## hydroxylated m-HfO2(001) at a bridging OH coverage of 7.6 nm⁻², Hf atom (in C11H24HfN3; bonded to 3 N and 5 C, and to O of the surface) of reacted HfCp(NMe2)3 (turned into C11H24HfN3 (with H from the slab, on Hf and O)), coverage 0.95 per nm²
r2SCAN ΔSCF on r2SCAN+rVV10 geometries results
remark: not checked against measurements; other products may be lower; less sure for a transition metal in a compound
Hf 4f7/2 XPS chemical shift relative to hafnium bonded to 3 N and 5 C in gaseous cyclopentadienyl tris(dimethylamino)hafnium: 1.35 eV
initial-state part of the Hf 4f7/2 shift (relative to Hf bonded to 3 N and 5 C in gaseous HfCp(NMe2)3): 2.38 eV
final-state (screening) part of the Hf 4f7/2 shift (relative to Hf bonded to 3 N and 5 C in gaseous HfCp(NMe2)3): -1.03 eV